Simulation summary

* mercury cadmium telluride HgCdTe2 (Cm, No. 8): r2SCAN+rVV10 and r2SCAN frequency of the most intense IR-active phonon 117 cm⁻¹, intensity of the strongest infrared line 134 km/mol, total infrared intensity 525 km/mol, highest LO frequency of the IR-active modes 157 cm⁻¹
* CsHoSiS4 (P212121): r2SCAN+rVV10 and r2SCAN frequency of the most intense IR-active phonon 501 cm⁻¹, intensity of the strongest infrared line 399 km/mol, total infrared intensity 2144 km/mol, highest LO frequency of the IR-active modes 589 cm⁻¹